Within PET-OMAD-S+D3(BJ) (machine-learned potential), MoSSe [P-3m1] is found to have a cell volume per atom of 17.5 Å3/atom.
Within DFT-PBEsol, Cu<sub>3</sub>ZnO<sub>4</sub> [Pmmm, #47] is found to have a cell volume per atom of 9.3 Å3/atom.